Calculated properties

r2SCAN meta-GGA run on amorphous In-Ga-Zn oxide (In:Ga:Zn = 1:3:2), Ga atom (neighbours O at 1.80, 1.87 and 1.92 Å; nearest metal Ga at 2.95 Å; 1.87 Å from the defect) with the most spin in its sphere at an O vacancy (charge +1; the missing O was bonded to 1 In, 1 Ga and 1 Zn; nearest metals Zn at 1.7 Å, Ga at 1.9 Å, In at 2.6 Å, Ga at 3.0 Å and Ga at 3.0 Å) (remark: not checked against measurements; a learned potential made the glass; this method's Ga and In couplings were 30 to 70% too small in two measured radicals; the isotropic part lacks core polarization; this form is never the stable one in HSE06) finished: isotropic ⁶⁹Ga hyperfine coupling = 1684 MHz, principal ⁶⁹Ga hyperfine value (smallest in size) = 1618 MHz, principal ⁶⁹Ga hyperfine value (middle in size) = 1621 MHz, principal ⁶⁹Ga hyperfine value (largest in size) = 1813 MHz
HSE06 on r2SCAN geometries run on amorphous Ga2O3, Ga atom (neighbours O at 1.84, 1.87, 1.91 and 1.93 Å; nearest metal Ga at 2.94 Å; 1.76 Å from the defect) at an O vacancy (charge +1; the missing O was bonded to 3 Ga; nearest metals Ga at 1.7 Å, Ga at 1.8 Å, Ga at 2.1 Å, Ga at 3.1 Å and Ga at 3.1 Å) (remark: not checked against measurements; a learned potential made the glass; this method's Ga and In couplings were 30 to 70% too small in two measured radicals; the isotropic part lacks core polarization; this form is never the stable one in HSE06) finished: isotropic ⁶⁹Ga hyperfine coupling = 265 MHz, principal ⁶⁹Ga hyperfine value (smallest in size) = 251 MHz, principal ⁶⁹Ga hyperfine value (middle in size) = 253 MHz, principal ⁶⁹Ga hyperfine value (largest in size) = 290 MHz
r2SCAN meta-GGA run on amorphous mixed oxide of indium, gallium and zinc in the atomic proportions 1:4:1, Ga atom (neighbours O at 1.89, 1.90 and 1.90 Å; H at 1.88 Å; nearest metal Zn at 3.00 Å; 1.66 Å from the defect) with the most spin in its sphere at an O vacancy holding one H (charge 0; as H on metal; the missing O was bonded to 2 Ga and 1 Zn; nearest metals Ga at 1.7 Å, Ga at 2.0 Å, Zn at 2.2 Å, Ga at 3.3 Å and Ga at 3.3 Å) (remark: not checked against measurements; a learned potential made the glass; it may ionize in a larger cell; this method's Ga and In couplings were 30 to 70% too small in two measured radicals; the isotropic part lacks core polarization; this form is never the stable one in HSE06) finished: isotropic ⁶⁹Ga hyperfine coupling = 2498 MHz, principal ⁶⁹Ga hyperfine value (smallest in size) = 2451 MHz, principal ⁶⁹Ga hyperfine value (middle in size) = 2457 MHz, principal ⁶⁹Ga hyperfine value (largest in size) = 2586 MHz
LAK on r2SCAN geometries run on amorphous InGaZnO₄ generated with a cooling rate of 270 K/ps, Ga atom (neighbours O at 1.84, 1.85, 1.99 and 2.10 Å; nearest metal In at 2.98 Å; 2.04 Å from the defect) with the most spin in its sphere at an O vacancy (charge +1; the missing O was bonded to 2 In and 1 Ga; nearest metals Ga at 2.0 Å, In at 2.3 Å, In at 2.6 Å, Zn at 2.8 Å and In at 3.1 Å) (remark: not checked against measurements; a learned potential made the glass; the isotropic part lacks core polarization; this form is never the stable one in HSE06) finished: isotropic ⁶⁹Ga hyperfine coupling = 914 MHz, principal ⁶⁹Ga hyperfine value (smallest in size) = 882 MHz, principal ⁶⁹Ga hyperfine value (middle in size) = 885 MHz, principal ⁶⁹Ga hyperfine value (largest in size) = 977 MHz
HSE06 on r2SCAN geometries run on amorphous mixed oxide of indium, gallium and zinc in the atomic proportions 1:3:6, Ga atom (neighbours O at 1.79, 1.82, 1.86 and 1.89 Å; nearest metal Zn at 2.78 Å; 2.76 Å from the defect) at interstitial H (charge 0; as H on metal; nearest metals Zn at 1.8 Å, Ga at 2.8 Å, Zn at 2.9 Å, Zn at 3.0 Å and Zn at 3.2 Å) (remark: a learned potential made the glass; the structure isn't a minimum in HSE06; this method's Ga and In couplings were 30 to 70% too small in two measured radicals; the isotropic part lacks core polarization; this form is never the stable one in HSE06) finished: isotropic ⁶⁹Ga hyperfine coupling = -20.8 MHz, principal ⁶⁹Ga hyperfine value (smallest in size) = -20.4 MHz, principal ⁶⁹Ga hyperfine value (middle in size) = -20.8 MHz, principal ⁶⁹Ga hyperfine value (largest in size) = -21.2 MHz
LAK on r2SCAN geometries run on amorphous Ga-Zn oxide (Ga:Zn = 1:1), Ga atom (neighbours O at 1.86, 1.88, 2.01 and 2.14 Å; H at 1.59 Å; nearest metal Ga at 2.86 Å; 1.59 Å from the defect) at an O vacancy holding one H (charge 0; as H on metal; the missing O was bonded to 2 Ga and 1 Zn; nearest metals Ga at 1.9 Å, Ga at 1.9 Å, Zn at 2.0 Å, Ga at 3.6 Å and Ga at 3.6 Å) (remark: not checked against measurements; a learned potential made the glass; it may ionize in a larger cell; the isotropic part lacks core polarization; this form is never the stable one in HSE06) finished: isotropic ⁶⁹Ga hyperfine coupling = 549 MHz, principal ⁶⁹Ga hyperfine value (smallest in size) = 532 MHz, principal ⁶⁹Ga hyperfine value (middle in size) = 533 MHz, principal ⁶⁹Ga hyperfine value (largest in size) = 583 MHz
HSE06 on r2SCAN geometries run on amorphous Ga-Zn mixed oxide with a molar Ga-to-Zn ratio of 2:1, Ga atom (neighbours O at 1.85, 1.88, 1.91 and 1.97 Å; nearest metal Ga at 3.08 Å; 3.93 Å from the defect) at an O vacancy (charge +1; the missing O was bonded to 3 Ga; nearest metals Ga at 1.6 Å, Ga at 1.8 Å, Ga at 1.9 Å, Ga at 3.3 Å and Zn at 3.5 Å) (remark: not checked against measurements; a learned potential made the glass; it may ionize in a larger cell; this method's Ga and In couplings were 30 to 70% too small in two measured radicals; the isotropic part lacks core polarization; this form is never the stable one in HSE06) finished: isotropic ⁶⁹Ga hyperfine coupling = 219 MHz, principal ⁶⁹Ga hyperfine value (smallest in size) = 215 MHz, principal ⁶⁹Ga hyperfine value (middle in size) = 216 MHz, principal ⁶⁹Ga hyperfine value (largest in size) = 228 MHz
r2SCAN meta-GGA run on amorphous mixed oxide of indium, gallium and zinc in the atomic proportions 1:1:2, Ga atom (neighbours O at 1.87, 1.87 and 1.87 Å; nearest metal Ga at 2.90 Å; 1.61 Å from the defect) with the most spin in its sphere at an O vacancy (charge +1; the missing O was bonded to 2 Ga and 1 Zn; nearest metals Ga at 1.6 Å, Ga at 2.0 Å, Zn at 2.3 Å, Zn at 3.5 Å and Ga at 3.6 Å) (remark: not checked against measurements; a learned potential made the glass; this method's Ga and In couplings were 30 to 70% too small in two measured radicals; the isotropic part lacks core polarization; this form is never the stable one in HSE06) finished: isotropic ⁶⁹Ga hyperfine coupling = 1762 MHz, principal ⁶⁹Ga hyperfine value (smallest in size) = 1693 MHz, principal ⁶⁹Ga hyperfine value (middle in size) = 1694 MHz, principal ⁶⁹Ga hyperfine value (largest in size) = 1899 MHz
LAK on r2SCAN geometries run on amorphous In-Ga mixed oxide with a molar In-to-Ga ratio of 1:5, Ga atom (neighbours O at 1.87, 1.88 and 1.88 Å; nearest metal Ga at 3.12 Å; 1.55 Å from the defect) with the most spin in its sphere at an O vacancy (charge +1; the missing O was bonded to 3 Ga; nearest metals Ga at 1.5 Å, Ga at 2.4 Å, Ga at 2.7 Å, Ga at 2.8 Å and Ga at 3.1 Å) (remark: not checked against measurements; a learned potential made the glass; it may ionize in a larger cell; the isotropic part lacks core polarization; this form is never the stable one in HSE06) finished: isotropic ⁶⁹Ga hyperfine coupling = 3661 MHz, principal ⁶⁹Ga hyperfine value (smallest in size) = 3593 MHz, principal ⁶⁹Ga hyperfine value (middle in size) = 3595 MHz, principal ⁶⁹Ga hyperfine value (largest in size) = 3795 MHz
r2SCAN meta-GGA run on amorphous Ga-Zn oxide (Ga:Zn = 5:1), Ga atom (neighbours O at 1.87, 1.88, 1.89 and 1.89 Å; nearest metal Ga at 2.92 Å; 1.98 Å from the defect) at an O vacancy (charge +1; the missing O was bonded to 2 Ga and 1 Zn; nearest metals Ga at 1.9 Å, Ga at 2.0 Å, Zn at 2.5 Å, Ga at 3.0 Å and Ga at 3.2 Å) (remark: not checked against measurements; a learned potential made the glass; this method's Ga and In couplings were 30 to 70% too small in two measured radicals; the isotropic part lacks core polarization; this form is never the stable one in HSE06) finished: isotropic ⁶⁹Ga hyperfine coupling = 407 MHz, principal ⁶⁹Ga hyperfine value (smallest in size) = 385 MHz, principal ⁶⁹Ga hyperfine value (middle in size) = 387 MHz, principal ⁶⁹Ga hyperfine value (largest in size) = 448 MHz
HSE06 on r2SCAN geometries run on amorphous In-Ga-Zn oxide (In:Ga:Zn = 1:2:1), Ga atom (neighbours O at 1.85, 1.89, 2.06 and 2.08 Å; H at 1.69 Å; nearest metal Zn at 2.88 Å; 1.69 Å from the defect) at an O vacancy holding one H (charge 0; as H on metal; the missing O was bonded to 2 In, 1 Ga and 1 Zn; nearest metals In at 1.7 Å, Zn at 1.9 Å, Ga at 2.5 Å, In at 2.7 Å and Zn at 3.9 Å) (remark: not checked against measurements; a learned potential made the glass; this method's Ga and In couplings were 30 to 70% too small in two measured radicals; the isotropic part lacks core polarization; this form is never the stable one in HSE06) finished: isotropic ⁶⁹Ga hyperfine coupling = 511 MHz, principal ⁶⁹Ga hyperfine value (smallest in size) = 489 MHz, principal ⁶⁹Ga hyperfine value (middle in size) = 491 MHz, principal ⁶⁹Ga hyperfine value (largest in size) = 555 MHz
r2SCAN meta-GGA run on amorphous mixed oxide of indium, gallium and zinc in the atomic proportions 1:1:4, Ga atom (neighbours O at 1.82, 1.89, 1.89, 2.04 and 2.09 Å; nearest metal Zn at 2.84 Å; 2.35 Å from the defect) at interstitial H (charge 0; as H on metal; nearest metals Zn at 1.8 Å, Zn at 2.1 Å, Ga at 2.4 Å, Zn at 2.4 Å and Zn at 2.9 Å) (remark: a learned potential made the glass; this method's Ga and In couplings were 30 to 70% too small in two measured radicals; the isotropic part lacks core polarization; this form is never the stable one in HSE06) finished: isotropic ⁶⁹Ga hyperfine coupling = -50.5 MHz, principal ⁶⁹Ga hyperfine value (smallest in size) = -49.5 MHz, principal ⁶⁹Ga hyperfine value (middle in size) = -50.1 MHz, principal ⁶⁹Ga hyperfine value (largest in size) = -52.0 MHz
HSE06 on r2SCAN geometries run on amorphous In-Ga mixed oxide with a molar In-to-Ga ratio of 1:1, Ga atom (neighbours O at 1.84, 1.95, 2.02 and 2.06 Å; nearest metal Ga at 2.73 Å; 1.74 Å from the defect) with the most spin in its sphere at an O vacancy (charge +1; the missing O was bonded to 1 In and 2 Ga; nearest metals Ga at 1.7 Å, Ga at 1.8 Å, In at 2.5 Å, In at 3.5 Å and In at 3.8 Å) (remark: not checked against measurements; a learned potential made the glass; this method's Ga and In couplings were 30 to 70% too small in two measured radicals; the isotropic part lacks core polarization; this form is never the stable one in HSE06) finished: isotropic ⁶⁹Ga hyperfine coupling = 1375 MHz, principal ⁶⁹Ga hyperfine value (smallest in size) = 1317 MHz, principal ⁶⁹Ga hyperfine value (middle in size) = 1318 MHz, principal ⁶⁹Ga hyperfine value (largest in size) = 1489 MHz
r2SCAN meta-GGA run on amorphous Ga-Zn mixed oxide with a molar Ga-to-Zn ratio of 1:2, Ga atom (neighbours O at 1.79, 1.81 and 1.83 Å; nearest metal Zn at 3.04 Å; 1.88 Å from the defect) at an O vacancy (charge +1; the missing O was bonded to 1 Ga and 2 Zn; nearest metals Zn at 1.7 Å, Ga at 1.9 Å, Zn at 2.5 Å, Zn at 3.4 Å and Zn at 3.4 Å) (remark: not checked against measurements; a learned potential made the glass; this method's Ga and In couplings were 30 to 70% too small in two measured radicals; the isotropic part lacks core polarization; this form is never the stable one in HSE06) finished: isotropic ⁶⁹Ga hyperfine coupling = 506 MHz, principal ⁶⁹Ga hyperfine value (smallest in size) = 456 MHz, principal ⁶⁹Ga hyperfine value (middle in size) = 458 MHz, principal ⁶⁹Ga hyperfine value (largest in size) = 602 MHz
r2SCAN meta-GGA run on amorphous mixed oxide of indium, gallium and zinc in the atomic proportions 3:2:1, Ga atom (neighbours O at 1.79, 1.83 and 1.87 Å; nearest metal Ga at 2.73 Å; 1.84 Å from the defect) with the most spin in its sphere at an O vacancy (charge +1; the missing O was bonded to 2 In and 2 Ga; nearest metals Ga at 1.8 Å, Ga at 1.9 Å, In at 2.2 Å, In at 2.4 Å and Ga at 3.5 Å) (remark: not checked against measurements; a learned potential made the glass; this method's Ga and In couplings were 30 to 70% too small in two measured radicals; the isotropic part lacks core polarization; this form is never the stable one in HSE06) finished: isotropic ⁶⁹Ga hyperfine coupling = 743 MHz, principal ⁶⁹Ga hyperfine value (smallest in size) = 683 MHz, principal ⁶⁹Ga hyperfine value (middle in size) = 692 MHz, principal ⁶⁹Ga hyperfine value (largest in size) = 854 MHz
LAK on r2SCAN geometries run on amorphous In-Ga mixed oxide with a molar In-to-Ga ratio of 1:2, Ga atom (neighbours O at 1.82, 1.87, 1.90 and 1.90 Å; nearest metal Ga at 2.99 Å; 5.39 Å from the defect) at an O vacancy holding one H (charge 0; as H on metal; the missing O was bonded to 1 In and 3 Ga; nearest metals Ga at 2.1 Å, In at 2.1 Å, Ga at 2.3 Å, Ga at 2.4 Å and Ga at 3.3 Å) (remark: not checked against measurements; a learned potential made the glass; the isotropic part lacks core polarization; this form is never the stable one in HSE06) finished: isotropic ⁶⁹Ga hyperfine coupling = 74.5 MHz, principal ⁶⁹Ga hyperfine value (smallest in size) = 70.8 MHz, principal ⁶⁹Ga hyperfine value (middle in size) = 71.0 MHz, principal ⁶⁹Ga hyperfine value (largest in size) = 81.6 MHz